DFT results

Stillinger-Weber (force field) gives Zn8Se7Te (R3m) (ε_[0001] = -1.5%, uniaxial) a strain energy Es of 1.325 meV/atom and a uniaxial stress (tension positive) of -1.194 GPa.

r²SCAN gives InAl6PAs6 (Imm2) a calculated minimum direct energy gap of 1.638 eV.

PBEsol gives Li2CdGeO4 (C2/m) a reciprocal of the direction-averaged inverse hole effective mass of 1.490 mₑ.

PBEsol gives the barium molybdenum sulfide BaMoS3 (P6_3/mmc) ((11-20) biaxial strain, ε = -1.6%) a magnetic moment per atom of 0.25 Bohr magnetons per atom.

r2SCAN+SOC gives LuIn3 (Pm-3m) (remark: doubtful) a mean Fermi velocity ⟨vF⟩ of 7.313 10⁵ m/s.

PBE gives K5NaSe3 (P-62m) a calculated minimum direct energy gap of 1.223 eV.

LDA predicts that Mo2SSe3 (P3m1) ((0001) biaxial strain, ε = +2%) has a calculated minimum direct energy gap of 0.929 eV.

PBEsol gives the zirconium indium silicide Zr2InSi (P6_3/mmc) a calculated electronic band gap of 0.00 eV.